Computed values

DFT-LDA run on Mn3Ga in P63/mmc, (0001) face, thickness t = 8.1 Å finished: electronic density of states near the Fermi level (within about 0.2 eV) = 1.246 states/eV per atom, spin polarization around the Fermi energy = 10.08 %, largest atomic spin magnetic moment = 0.500 μB
DFT-LDA run on Au2Cu in P-3m1, (0001) face, thickness t = 6.6 Å (remark: doubtful: the k-mesh, or the interpolation on it, may be too coarse) finished: electronic density of states near the Fermi level (within about 0.2 eV) = 0.310 states/eV per atom
DFT (PBE) run on Hf2TiCN2 in I4/mmm finished: electronic density of states near the Fermi level (within about 0.2 eV) = 0.281 states/eV per atom
r2SCAN meta-GGA run on IrGe in Pnma, (010) face, thickness t = 3.6 Å finished: electronic density of states near the Fermi level (within about 0.2 eV) = 0.617 states/eV per atom